At the r²SCAN level, NbVB (space group I4/mmm) shows an Im ε_inter at ħω = 3 eV of 19 and an Im ε_inter at ħω = 5 eV of 12.
According to r²SCAN, Y3Mg2AgAu2In (space group Amm2) has an Im ε_inter at ħω = 3 eV of 8.7 and an Im ε_inter at ħω = 5 eV of 6.2.
According to r²SCAN, ordered W0.5Mo0.5B (space group Amm2) has an Im ε_inter at ħω = 3 eV of 13 and an Im ε_inter at ħω = 5 eV of 15.
According to r²SCAN, TiRuPt (space group Cm) has an Im ε_inter at ħω = 0.5 eV of 65, an Im ε_inter at ħω = 0.75 eV of 42, an Im ε_inter at ħω = 1 eV of 41, an Im ε_inter at ħω = 1.25 eV of 40, an Im ε_inter at ħω = 1.5 eV of 39 and an Im ε_inter at ħω = 2 eV of 37.
At the r2SCAN+rVV10 level, SrBiAs (space group Cmcm) shows an Im ε_inter at ħω = 3 eV of 5.7 and an Im ε_inter at ħω = 5 eV of 7.7.
According to r²SCAN, Ti4CSb (space group C2/c) has an Im ε_inter at ħω = 0.5 eV of 52, an Im ε_inter at ħω = 0.75 eV of 40, an Im ε_inter at ħω = 1 eV of 32, an Im ε_inter at ħω = 1.25 eV of 31, an Im ε_inter at ħω = 1.5 eV of 25 and an Im ε_inter at ħω = 2 eV of 17.
According to r²SCAN, NdIr3B2 (space group P6/mmm) has an Im ε_inter at ħω = 0.5 eV of 41, an Im ε_inter at ħω = 0.75 eV of 39, an Im ε_inter at ħω = 1 eV of 23, an Im ε_inter at ħω = 1.25 eV of 17, an Im ε_inter at ħω = 1.5 eV of 21 and an Im ε_inter at ħω = 2 eV of 26.
According to r²SCAN, FeNiRuGe (space group F-43m) has an Im ε_inter at ħω = 3 eV of 21 and an Im ε_inter at ħω = 5 eV of 8.7.
According to r²SCAN, Sr3Ni4Al2 (space group C2/m) has an Im ε_inter at ħω = 0.5 eV of 66, an Im ε_inter at ħω = 0.75 eV of 40, an Im ε_inter at ħω = 1 eV of 26, an Im ε_inter at ħω = 1.25 eV of 18, an Im ε_inter at ħω = 1.5 eV of 15 and an Im ε_inter at ħω = 2 eV of 12.
According to r²SCAN, Ta2Nb5Mo4 (space group C2/m) has an Im ε_inter at ħω = 3 eV of 20 and an Im ε_inter at ħω = 5 eV of 20.
According to r²SCAN, WMoRuRh (space group Pmmm) has an Im ε_inter at ħω = 0.5 eV of 53, an Im ε_inter at ħω = 0.75 eV of 31, an Im ε_inter at ħω = 1 eV of 27, an Im ε_inter at ħω = 1.25 eV of 31, an Im ε_inter at ħω = 1.5 eV of 39 and an Im ε_inter at ħω = 2 eV of 36.
According to r²SCAN, Sc5Ga5Al2 (space group C2/m) has an Im ε_inter at ħω = 0.5 eV of 69, an Im ε_inter at ħω = 0.75 eV of 50, an Im ε_inter at ħω = 1 eV of 37, an Im ε_inter at ħω = 1.25 eV of 27, an Im ε_inter at ħω = 1.5 eV of 21 and an Im ε_inter at ħω = 2 eV of 19.
At the r²SCAN level, Pd6AlSn (space group P4/mmm) shows an Im ε_inter at ħω = 3 eV of 12 and an Im ε_inter at ħω = 5 eV of 5.8.
According to r²SCAN, CaLaPtGa (space group Amm2) has an Im ε_inter at ħω = 3 eV of 8.8 and an Im ε_inter at ħω = 5 eV of 5.5.
At the r²SCAN level, La2ZnSn (space group Fm-3m) shows an Im ε_inter at ħω = 0.5 eV of 25, an Im ε_inter at ħω = 0.75 eV of 41, an Im ε_inter at ħω = 1 eV of 32, an Im ε_inter at ħω = 1.25 eV of 42, an Im ε_inter at ħω = 1.5 eV of 19 and an Im ε_inter at ħω = 2 eV of 20.
According to r²SCAN, Pr2Ir3Ge5 (space group Ibam) has an Im ε_inter at ħω = 3 eV of 14 and an Im ε_inter at ħω = 5 eV of 11.
According to r²SCAN, Pt5Ag6 (space group C2/m) has an Im ε_inter at ħω = 3 eV of 11 and an Im ε_inter at ħω = 5 eV of 4.8.
According to r²SCAN, Nb3Cu4Si4 (space group Immm) has an Im ε_inter at ħω = 0.5 eV of 43, an Im ε_inter at ħω = 0.75 eV of 31, an Im ε_inter at ħω = 1 eV of 26, an Im ε_inter at ħω = 1.25 eV of 24, an Im ε_inter at ħω = 1.5 eV of 22 and an Im ε_inter at ħω = 2 eV of 21.
At the r2SCAN+rVV10 level, Y5BiSe5 (space group C2/m) shows an Im ε_inter at ħω = 3 eV of 4.1 and an Im ε_inter at ħω = 5 eV of 7.2.
At the r²SCAN level, Y2InC (space group R-3m) shows an Im ε_inter at ħω = 0.5 eV of 35, an Im ε_inter at ħω = 0.75 eV of 27, an Im ε_inter at ħω = 1 eV of 16, an Im ε_inter at ħω = 1.25 eV of 16, an Im ε_inter at ħω = 1.5 eV of 15 and an Im ε_inter at ħω = 2 eV of 8.9.
According to r²SCAN, Zr2Rh5Pt (space group Pbam) has an Im ε_inter at ħω = 3 eV of 25 and an Im ε_inter at ħω = 5 eV of 10.
At the r²SCAN level, La3Mg3Pt2Cu (space group P-62m) shows an Im ε_inter at ħω = 3 eV of 7.7 and an Im ε_inter at ħω = 5 eV of 6.4.
At the r²SCAN level, BaAl2 (space group C2/m) shows an Im ε_inter at ħω = 0.5 eV of 25, an Im ε_inter at ħω = 0.75 eV of 19, an Im ε_inter at ħω = 1 eV of 16, an Im ε_inter at ħω = 1.25 eV of 18, an Im ε_inter at ħω = 1.5 eV of 19 and an Im ε_inter at ħω = 2 eV of 16.
According to r²SCAN, ScRuIn2 (space group Cmcm) has an Im ε_inter at ħω = 3 eV of 18 and an Im ε_inter at ħω = 5 eV of 9.2.
At the r²SCAN level, Y2ZnGa (space group P4/mmm) shows an Im ε_inter at ħω = 0.5 eV of 3.4, an Im ε_inter at ħω = 0.75 eV of 2.6, an Im ε_inter at ħω = 1 eV of 11, an Im ε_inter at ħω = 1.25 eV of 24, an Im ε_inter at ħω = 1.5 eV of 31 and an Im ε_inter at ħω = 2 eV of 25.
At the r²SCAN level, Y2CuAu3Si4 (space group P-4m2) shows an Im ε_inter at ħω = 0.5 eV of 25, an Im ε_inter at ħω = 0.75 eV of 20, an Im ε_inter at ħω = 1 eV of 21, an Im ε_inter at ħω = 1.25 eV of 20, an Im ε_inter at ħω = 1.5 eV of 18 and an Im ε_inter at ħω = 2 eV of 27.
At the r²SCAN level, UNpNiOs (space group F-43m) shows an Im ε_inter at ħω = 0.5 eV of 40, an Im ε_inter at ħω = 0.75 eV of 49, an Im ε_inter at ħω = 1 eV of 51, an Im ε_inter at ħω = 1.25 eV of 53, an Im ε_inter at ħω = 1.5 eV of 53 and an Im ε_inter at ħω = 2 eV of 49.
At the r²SCAN level, La2Rh5Cu5 (space group Pmmm) shows an Im ε_inter at ħω = 0.5 eV of 75, an Im ε_inter at ħω = 0.75 eV of 53, an Im ε_inter at ħω = 1 eV of 45, an Im ε_inter at ħω = 1.25 eV of 45, an Im ε_inter at ħω = 1.5 eV of 33 and an Im ε_inter at ħω = 2 eV of 23.
According to r²SCAN, Ca3Ir4In7 (space group C2/m) has an Im ε_inter at ħω = 3 eV of 8.2 and an Im ε_inter at ħω = 5 eV of 6.3.
According to r²SCAN, MgPd12Ga3 (space group P4/mmm) has an Im ε_inter at ħω = 0.5 eV of 68, an Im ε_inter at ħω = 0.75 eV of 50, an Im ε_inter at ħω = 1 eV of 34, an Im ε_inter at ħω = 1.25 eV of 25, an Im ε_inter at ħω = 1.5 eV of 22 and an Im ε_inter at ħω = 2 eV of 27.
According to r²SCAN, Pt2Cu2Ge (space group R-3m) has an Im ε_inter at ħω = 0.5 eV of 13, an Im ε_inter at ħω = 0.75 eV of 28, an Im ε_inter at ħω = 1 eV of 36, an Im ε_inter at ħω = 1.25 eV of 23, an Im ε_inter at ħω = 1.5 eV of 25 and an Im ε_inter at ħω = 2 eV of 14.
According to r²SCAN, ZrCoNiSn (space group F-43m) has an Im ε_inter at ħω = 0.5 eV of 41, an Im ε_inter at ħω = 0.75 eV of 38, an Im ε_inter at ħω = 1 eV of 58, an Im ε_inter at ħω = 1.25 eV of 23, an Im ε_inter at ħω = 1.5 eV of 17 and an Im ε_inter at ħω = 2 eV of 15.